DFT results

[PBEsol+D3(BJ)] Cd2HgSeTe2 (I-4m2): volume per atom = 30.9 Å^3/atom